First-principles data

rhombohedral Co3NiMgO8 in No. 166 was studied in r2SCAN+U, where its average electron effective mass equals 1.40 m₀.
trigonal Ag2LaKSb2 in No. 164 was studied in r2SCAN+rVV10 shifted to the HSE06 gap, where its computed onset–gap separation (E_onset − E_gap) equals 1.08 eV, its photon energy at which the direct absorption coefficient reaches 10 μm⁻¹ equals 1.61 eV, its α_dir(589 nm) equals 30 per μm and its η_max of an ideal 0.5 μm thick solar cell (direct transitions only) equals 0.7 %.
triclinic Fe13O15 in No. 2 was studied in r2SCAN+U, where its effective mass of electrons along the crystallographic a axis equals 13 m₀.
Within r²SCAN, tetragonal Cu2La2AsO2Te in No. 99 is found to have a shear modulus G of 38.6 GPa, a modulus of elasticity in tension of 98.9 GPa, a Poisson ratio of 0.28, a mass density of 6.83 g/cm³, a bulk modulus B of 73.1 GPa and a universal elastic anisotropy (AU) of 0.35.